Calculated properties

Na2RuBr6 in R-3
functional: OFR2
density of states within about 0.2 eV of the Fermi level: 0.536 states/eV per atom
spin polarisation near the Fermi level: -99.69 %
largest spin moment on one atom: 1.421 μB

PdCuSn2 in #225
functional: PBEsol
density of states within about 0.2 eV of the Fermi level: 0.480 states/eV per atom
mean Fermi velocity: 9.238 10⁵ m/s
elastic constant C11: 106.0 GPa
elastic constant C12: 101.9 GPa
elastic constant C44: -2.87 GPa